First-principles data

Formula & System & Theory & Remark & BE(Cl 2p3/2) relative to E_vac of the surface prior to adsorption (single-line experimental calibration) [eV] \\
\hline
fluorinated wurtzite-phase ZnO(10-10) carrying 11.9 F/nm² & Cl atom (bonded to 2 Zn of the surface) of reacted SiHCl3 (split into Cl2HSi (on O) and Cl (on Zn)), coverage 0.75 per nm² & PBEsol ΔSCF on r2SCAN+rVV10 geometries & its lab check passed, but had no case like this; the surface is metastable, as it has a lower form; other products may be lower & 205.57 \\